Computed values

## monoclinic Ca₂YLuCo₄Ge₄ in C2/m
DFT (PBEsol) results
ρ_calc: 6.760 g/cc
average distance from each atom to its closest neighbor: 2.560 Å
a: 16.27 Å
b-axis length: 4.106 Å
c lattice constant: 7.119 Å
interaxial angle β in the conventional cell: 115.9 deg

## rhombohedral FrBiBr₆ in R3̄, +2.25% (112̄0) biaxial strain, out-of-plane dimension fixed
hybrid DFT (HSE06) results
computed energy gap: 1.23 eV

## monoclinic V₂Au in C2/m
PET-OMat-S (machine-learned potential) results
lowest zone-centre optic mode frequency (negative when imaginary): 90.52 cm-1

## rhombohedral Cd₃Zn₂S₄Te in R3m
Stillinger-Weber (force field) results
Voigt–Reuss–Hill shear modulus: 38.00 GPa
VRH Young's modulus: 97.74 GPa
stiffness matrix element C11: 138.5 GPa
stiffness matrix element C12: 52.26 GPa
stiffness matrix element C13: 44.70 GPa
stiffness matrix element C33: 126.0 GPa

## triclinic CuC₂N₂S₂ in P1̄
optB86b-vdW+SOC results
remark: not the ground state
magnetic moment per atom: 0.14 μB per atom

## orthorhombic lithium sulfide in Pnma, under biaxial strain of -1.5% in the (100) plane
DFT (PBEsol) results
lowest zone-centre optic mode frequency (negative when imaginary): 101.0 cm-1
direction-averaged optical dielectric constant: 4.596
orientationally averaged refractive index in the long-wavelength limit: 2.144

## rhombohedral KYIn₂I₆ in R3
hybrid DFT (HSE06) results
ρ_calc: 3.879 g/cc
average distance from each atom to its closest neighbor: 3.169 Å
a: 8.624 Å
c lattice constant: 22.32 Å
average distance from I to the nearest atom: 3.038 Å

## monoclinic Sr₂MnCdO₂Se₂ in Cm, cell parameters taken from Sr₂MnZnO₂Se₂
WC results
magnetic moment per atom: 0.00 μB per atom

## trigonal LaAuZnP₂ in P3m1
DFT (r2SCAN) results
remark: without LO-TO splitting
highest-frequency Γ mode without LO–TO splitting: 279 cm-1

## rhombohedral Be₂Hg₂Zn₃Te₇ in R3m
r²SCAN+rVV10 results
atomic volume: 28.2 Å³ per atom

## LiHSe in Cc
DFT (r2SCAN) results
computed smallest direct gap: 3.265 eV

## La2PdCu in Fm-3m
hybrid DFT (HSE06) results
Poisson's ratio νH in the Hill approximation: 0.361
polycrystalline longitudinal elastic wave velocity vl: 3.400 km s⁻¹
aggregate shear-wave velocity VS: 1.583 km s⁻¹
elastic Debye temperature θD: 181.6 K

## orthorhombic CoBiTe in Pmn2₁
DFT (PBEsol) results
atomic volume: 21.6 Å³ per atom

## In6P3As2Sb in Pmm2
DFT (PBEsol) results
atomic volume: 27.7 Å³ per atom

## hexagonal gallium telluride, [11̄00] axis strained uniaxially by -2.4%
rVV10 results
DOS near EF (about ±0.2 eV): 0.024 states/eV per atom
elastic strain energy: 3.421 meV per atom
uniaxial stress (tension positive): -1.468 GPa

## orthorhombic barium zincate in Cmcm
hybrid DFT (HSE06) results
computed energy gap: 3.85 eV